Simulation summary

monoclinic HfO2 (P21/c), F on O's site next to Sc on Hf's site, charge -1, spin 1/2, on the O site with 3 Hf at a mean 2.08 Å, about C1 symmetry, nucleus: Hf with 7 O at 2.04 to 2.24 Å, 3.54 Å from the atom with the most spin
functional: r2SCAN on HSE06 geometries
remark: hardly checked against measurements for such a metal; the orbital term is left out, and may be large; the isotropic part lacks core polarization
Hf-177 isotropic HFCC: 9.47 MHz
¹⁷⁷Hf dipolar HFC A_dip (A∥ = A_iso + 2A_dip): -0.33 MHz